{"compound": "Al2O3-B2O3-SiO2 glass (29.4 mol% Al2O3 and 29.4 mol% B2O3, balance SiO2)", "method": "r2SCAN", "remark": "a learned potential made the glass", "DC dielectric constant": 5.12}
{"compound": "MgO-Al2O3-B2O3 glass (20.8 mol% Al2O3 and 18.1 mol% B2O3, balance MgO)", "method": "r2SCAN", "remark": "a learned potential made the glass", "DC dielectric constant": 7.91}